amorphous-phase InGaZnO4, O atom (bonded to 2 In and 1 Zn; to 2 In and 2 Zn without the defect; 2.66 Å from the defect) at an O vacancy (charge +2; the missing O was bonded to 3 In and 1 Ga; nearest metals In at 2.2 Å, Ga at 2.4 Å, In at 2.4 Å, In at 2.6 Å and Ga at 3.4 Å) by HSE06 on r²SCAN geometries (remark: such values missed their lab check; a learned potential made the glass) -> quadrupole coupling C_Q of ¹⁷O 3.64 MHz